Calculated properties

With SevenNet-0 (machine-learned potential), we obtain for Ca2ZrSnO6 in P4/mmm a minimum optical phonon frequency ω_min at the Γ point (imaginary modes negative) of -153.0 1/cm.